the surface dissociation step CH₂CN* + * → CHCN* + H* on Al/Ru-terminated RuAl(110) was studied in RPBE//rev-vdW-DF2, where its transition-state energy relative to the adsorbed reactant equals 0.87 eV.
Within PBEsol, Sb migration by the interstitial mechanism in zinc-blende GaP (F-43m) (path: the lowest for long-range travel, charge -1) (remark: not checked against measurements) is found to have a diffusion energy barrier of 1.50 eV.
Within RPBE on r²SCAN geometries, Mo migration by the vacancy mechanism in HfB2 (P6/mmm) (on Hf's site, paired with a vacancy of Hf) (remark: the same calculation in r2SCAN missed its lab check; may not be converged with the cell's size; a lower path may be missing) is found to have an activation energy for diffusion with a frozen-in vacancy concentration of 5.84 eV.
Within PBEsol, a single W adatom on Mo(110) with Ga in a quarter of its top layer (remark: the same calculation in r2SCAN+rVV10 missed its lab check on metal adatoms; the added element's arrangement is assumed) is found to have an atomic adsorption energy with respect to the isolated atom (negative means binding) of -6.952 eV.
the gas-phase dissociation MnMe(CO)3 → Mn(CO)3 + CH3 was studied in CCSD(T)//ωB97X-D3(BJ) (remark: not checked against measurements; some of this molecule's thresholds have a large triples correction; a ground state's spin is unsure; spin-contaminated), where its 0 K bond dissociation energy equals 2.53 eV.
Within harmonic transition-state theory on optB88-vdW//rev-vdW-DF2, the reaction Rh(EtCp)(chd)* + O* → Rh(cyclo[C(CHCH3)CHCHCHCH])(chd)* + OH* on Rh(111) precovered with 7.6 O per nm² (1.57 nm² cell, chd: 1,3-cyclohexadiene) (remark: the same calculation in rev-vdW-DF2 missed its lab check on clean surfaces' barriers; the layer rearranges into a lower form than its reference; includes a transfer of charge that depends on the cell, and is probably overstated; the layer has a lower arrangement that the search missed; the search may have missed a lower arrangement of the layer; may be too fast, as any rise to the separated fragments isn't counted) is found to have a common logarithm of the rate constant of the forward reaction in s⁻¹ per site, at 200 °C and unit coverages of 4.7, a common logarithm of the rate constant of the forward reaction in s⁻¹ per site, at 300 °C and unit coverages of 6.2 and a common logarithm of the rate constant of the forward reaction in s⁻¹ per site, at 400 °C and unit coverages of 7.2.
Within LAK with a full core hole on r²SCAN geometries, an O atom (neighbours Zn at 2.04 Å (which has 5 O), In at 2.07 Å (4 O), In at 2.12 Å (5 O), Zn at 2.14 Å (5 O); 2.73 Å from the defect) at an O vacancy (charge 0; the missing O was bonded to 2 In and 1 Zn; nearest metals In at 1.7 Å, In at 2.2 Å, Zn at 2.4 Å, In at 3.0 Å and In at 3.1 Å) in amorphous In-Ga-Zn oxide (In:Ga:Zn = 2:1:3) (1 eV broadening, energy scale calibrated to ZnO's measured peak) (remark: not checked against measurements; a learned potential made the glass) is found to have an O K-edge absorption cross section at the 1st of 4 peaks of 0.80 Mb, a cross section at the 2nd of 4 maxima in the O K-edge NEXAFS of 0.67 Mb, a photoabsorption cross-section σ at the 3rd of 4 O K-edge peaks of 0.71 Mb and an absolute height of the 4th of 4 oxygen K-edge XAS peaks of 0.49 Mb.
wurtzite AlN co-doped with 25% Mg and 25% Zr on the cation sublattice, with the dopants filling adjacent basal planes one after another (stress-free, Al24Mg12Zr12N48 cell, lowest unconstrained path found for polarization reversal in 48 formula units) was studied in PBEsol (remark: not checked against measurements; its saddle is one of uniform reversal), where its barrier height for polarization switching equals 35.9 meV per formula unit.
The (1 0 0) face of O2 Si1 (P4₂/mnm) (rutile-type structure, 16.7 Å slab, relaxed in the 1×1 cell, cut between atomic planes 0.47 Å apart, with O outermost on both sides, for the O atom 2.20 Å below the outermost atom) was studied in r2SCAN, where its outward relaxation relative to the bulk-terminated position equals -0.02 Å, its lateral atomic relaxation from the bulk-truncated position equals 0.05 Å, its q_Bader equals -1.65 e and its minimum O-Si distance equals 1.72 Å.
Within PW6B95-D3(BJ)//ωB97X-D3(BJ), the product complex of the gas-phase ligand exchange Al(CH3)F2 + Al(CH3)3 → Al(CH3)2F + Al(CH3)2F (singlet) (remark: not checked against measurements) is found to have a H − H(separated reactants) at 298 K of -198.6 kJ mol⁻¹.
Within optB88-vdW//rev-vdW-DF2, Ir(CH₂CHCH₂)(CO)₃* → Ir(CH₂CHCH₂)(CO)₂* + CO* on CH₂CHCH₂-precovered Ir(211) (2.2 CH₂CHCH₂/nm²) (1.82 nm² cell) (remark: the same calculation in rev-vdW-DF2 missed its lab check on clean surfaces' barriers; it may split as it lands) is found to have a transition-state energy relative to the adsorbed reactant of 0.33 eV.
Within rev-vdW-DF2, solid Os(C14H15)(C5Me5) (C14H15 has SMILES Cc1c2c(c(C)[c-]3cccc13)CCC2) (molecular crystal, space group P-1, 2 formula units per primitive cell, hypothetical packing copied from the Ru analogue) is found to have a density of 1.774 g/cc and a lowest zone-centre optical phonon wavenumber of 23 cm-1.
Se on As's site next to a vacancy of Ga in zinc-blende GaAs (F-43m) (charge -2) was studied in r2SCAN (remark: such values missed their lab check, which had only other elements; one k-point can split like atoms by about 0.3 eV), where its ΔEB(Ga 2p) relative to the perfect crystal (initial state, mean of 3 atoms 3.1 Å from the defect centre) equals -0.12 eV, its ΔEB(Ga 2p) relative to the perfect crystal (initial state, mean of 6 atoms 4.1 Å from the defect centre) equals -0.60 eV and its ΔEB(Ga 2p) relative to the perfect crystal (initial state, mean of 3 atoms 4.9 Å from the defect centre) equals -0.62 eV.
An ordered monolayer of the alcohol C18H38O (R-OH → RO* + ½ H2, R = octadecyl) on bare Ta(110) surface (3.72 molecules per nm², 2 per cell) was studied in rev-vdW-DF2 (remark: this kind of calculation missed its lab check), where its height of the monolayer's topmost atom above that of the uncoated surface, excluding hydrogen atoms equals 16.9 Å.
a single Ta atom adsorbed on the pristine β-Si₃N₄(0001) surface was studied in HSE06+D3(BJ)//r²SCAN+rVV10 (remark: the same calculation in r2SCAN+rVV10 missed its lab check on metal adatoms; the surface is metastable, as it has a lower form), where its atomic adsorption energy with respect to the isolated atom (negative means binding) equals -8.812 eV.
Within LAK on r²SCAN geometries, an O atom (bonded to 3 In; 2.91 Å from the defect) at interstitial H (charge +1; as a hydroxyl; nearest metals In at 2.8 Å, Zn at 2.8 Å, In at 2.9 Å, Ga at 3.4 Å and In at 3.7 Å) in a-InGaZnO (In:Ga:Zn = 10:1:1) (remark: such values missed their lab check; a learned potential made the glass; includes a lasting rearrangement of the glass) is found to have a C_Q(¹⁷O) of 5.09 MHz.
The (Mg_Zr + Mg_Zr) complex in baddeleyite (ZrO₂) (in its lowest form at each charge) was studied in DD-r²SCAN (remark: the pair may not be bound; not checked against measurements), where its relaxation volume of the defect with charge -4, electron chemical potential at the VBM equals 6.7 Å³, its relaxation volume in charge state -4 with the Fermi level at the conduction band minimum equals 5.4 Å³, its dE_f/dε_∥ ((001) biaxial strain, tension positive, charge state -4, EF = E_VBM) equals -131 meV/% and its strain derivative of the defect formation energy under uniaxial tension along [100], charge state -4, Fermi level at the VBM equals -184 meV/%.
Within PBEsol, amorphous Ni3Al (melt-quenched, begun with parallel moments) (remark: a learned potential made the glass) is found to have a mean on-site moment magnitude of 0.00 Bohr magnetons and a largest magnitude of a site magnetic moment of 0.01 Bohr magnetons.
Within LAK on r²SCAN geometries, an In atom (bonded to 6 O; 3.95 Å from the defect) at an O vacancy (charge 0; the missing O was bonded to 1 In and 2 Ga; nearest metals Ga at 1.3 Å, In at 1.9 Å, Ga at 2.0 Å, Zn at 3.3 Å and Ga at 3.4 Å) in a-InGaZnO (In:Ga:Zn = 1:4:1) (remark: such values missed their lab check, which had only other elements; a learned potential made the glass) is found to have a C_Q(¹¹⁵In) of -165 MHz.
a shorted capacitor of tetragonal (P4mm) BaTiO3 (001) between Pt(001) electrodes (17 cation planes thick, ending in TiO2, fcc Pt strained to fit the film, abrupt single-domain model, with Al in place of all the outermost cations at its top interface, polarized toward the top interface, reached by spontaneous reversal from the opposite polarity) was studied in TASK on r²SCAN+rVV10 geometries (remark: not checked against measurements; carriers spilled into the film in r2SCAN+rVV10, so barriers and fields reflect a pinned band edge, not the interface; carriers spilled into the film in r2SCAN+rVV10, so barriers and fields reflect a pinned band edge, not the interface in the reference capacitor), where its shift of the top interface's electron barrier from the stoichiometric interface's (with the stoichiometric capacitor polarized the opposite way) equals -0.59 eV.
the reaction Ni(EtCp)2* → Ni(EtCp)* + (EtCp)* on Al/Ni-terminated NiAl(110) precovered with 12.2 Al per nm² (1.64 nm² cell) was studied in harmonic transition-state theory on r²SCAN+rVV10//rev-vdW-DF2 (remark: the same calculation in rev-vdW-DF2 missed its lab check on clean surfaces' barriers; DFT didn't follow the whole path; may be too fast, as any rise to the separated fragments isn't counted), where its log10 of the forward rate constant in s⁻¹ at 200 °C equals 6.3, its log10 of the forward rate constant in s⁻¹ at 300 °C equals 7.4, its log10 of the forward rate constant in s⁻¹ at 400 °C equals 8.3 and its log10 of the fraction of gas-phase collisions with the surface that lead to reaction at 300 °C equals -0.9.
a substrate-free HfO₂ film 6 cation layers thick, cut parallel to the (101) plane of the tetragonal P42/nmc crystal (indexed on a 3.6 × 3.6 × 5.2 Å cell, with 2 H2O taken up on each face, doped with 1 Si for Hf per 45 Å² cell, dopants in the second cation layer at the face with the lower vacuum level before doping) was studied in r²SCAN+rVV10 (remark: not checked against measurements; sensitive to the arrangement of H; the k-mesh can miss a band edge), where its vacuum level minus VBM at the face whose vacuum level was higher before doping equals 6.93 eV, its ionisation energy at the face with the lower vacuum level before doping equals 6.13 eV, its EA, face with the higher undoped vacuum level equals 2.90 eV, its electron affinity on the side that had the lower vacuum level in the undoped film equals 2.09 eV and its calculated band gap Eg (counting any surface states) equals 4.0 eV.
Within r²SCAN+rVV10, the reaction H2O → OH* + H* (dissociative adsorption) on uncovered GaN(101̄0) surface (0.99 nm² cell) (remark: this method missed its lab check on barriers; no saddle was found) is found to have a barrier height with respect to the start of the path of 0.00 eV.
Within harmonic transition-state theory on optB88-vdW//rev-vdW-DF2, the reaction Ru(PhEt)(chd)* + O* → Ru(cyclo[CH2CHCHCHCHCH])(PhEt)* + OH* on Ru(0001) (PhEt: ethylbenzene, chd: 1,3-cyclohexadiene) (remark: the same calculation in rev-vdW-DF2 missed its lab check on barriers; an adsorbate's ring lies on the surface, and has nearly left its metal) is found to have a log10 of the backward rate constant in site⁻¹ s⁻¹ at 300 °C and unit coverages of -15.0.
The reaction Zr* + 4 F* + CO(g) → ZrF4(CO)(g) at the added Zr atom (originally bonded to 6 F) on β-ZrF₄(100) slab with one ZrF₄ unit added (1.54 nm² cell) was studied in rev-vdW-DF2//r²SCAN+rVV10 (remark: not checked against measurements), where its energy of the overall reaction per atom removed equals 1.07 eV.
Within r²SCAN+rVV10, Zn_3 cluster on 1L-MoSe₂ (unreacted with the surface) (remark: this method missed its lab check; the heaped form may be barely stable, or a saddle) is found to have a flat-lying to heaped or upright conversion energy of 0.74 eV.
Ruddlesden-Popper Sr4Ti3O10 with 4 Ba for Sr in 2 formula units (lowest arrangement found, stress-free, space group Fmm2) was studied in r²SCAN+rVV10 (remark: not checked against measurements), where its largest O displacement magnitude u_max from ideal positions equals 0.11 Å.
Within r2SCAN, an O atom (bonded to 2 Ga and 1 Zn at 1.81 to 1.97 Å) in a-GaZnO (Ga:Zn = 1:2) (defect-free, quenched sample 3) (remark: such values missed their lab check; a learned potential made the glass; the sign means little, as η is near 1) is found to have a C_Q(¹⁷O) of -5.17 MHz and an electric-field-gradient (EFG) asymmetry η of 0.90.
Within HSE06, the (Cu_Zn + In_Zn) complex in O1 Zn1 (in its lowest form at each charge) (remark: not checked against measurements) is found to have a relaxation volume of the defect with charge +1, electron chemical potential at the VBM of 8.1 Å³, a relaxation volume in charge state +1 with the Fermi level at the conduction band minimum of 10.7 Å³, a dE_f/dε_∥ ((001) biaxial strain, tension positive, charge state +1, EF = E_VBM) of -125 meV/%, a minimum ∂E_form/∂ε over orientations, uniaxial tension along [100] with lateral relaxation, charge state +1, Fermi level at Ev of -51 meV/% and an upper limit over orientations of the formation energy vs. tensile strain slope, uniaxial stress along [100], charge +1, Fermi energy at the valence band edge of -26 meV/%.
an isolated Mo adatom at the A step of stepped Ti(0001) (square microfacet) was studied in PBEsol (remark: the same calculation in r2SCAN+rVV10 missed its lab check on metal adatoms; the adatom is metastable, as it's lower once it enters or rearranges the surface), where its adatom binding energy at the foot of the step, relative to the free atom (negative if bound) equals -6.400 eV.
Within G0W0@ωB97X-D3(BJ)//ωB97X-D3(BJ), gaseous AsH(NEt2)2 (name: bis(diethylamino)arsine) is found to have a binding energy of occupied level 13 counted down from the HOMO, degenerate levels counted once of 14.7 eV, a binding energy of occupied level 14 counted down from the HOMO, degenerate levels counted once of 15.6 eV, a binding energy of occupied level 15 counted down from the HOMO, degenerate levels counted once of 16.0 eV, a binding energy of occupied level 16 counted down from the HOMO, degenerate levels counted once of 16.4 eV, a binding energy of occupied level 17 counted down from the HOMO, degenerate levels counted once of 18.2 eV and a binding energy of occupied level 18 counted down from the HOMO, degenerate levels counted once of 18.7 eV.
Within r2SCAN, the (La_Hf + Hᵢ) complex in ferroelectric orthorhombic HfO₂ (charge 0, C1 symmetry, local vibrational mode: the highest of 2, mainly a stretch of O-H) is found to have a harmonic frequency shift on replacing the defect's hydrogen with deuterium of -978.9 cm-1, a harmonic frequency ratio r = ω(H)/ω(D) for deuterium substitution of the defect's hydrogen of 1.376 and a change in harmonic vibrational frequency on ¹⁸O labelling of one ¹⁶O lying 0.97 Å from the H of the defect of -11.0 cm-1.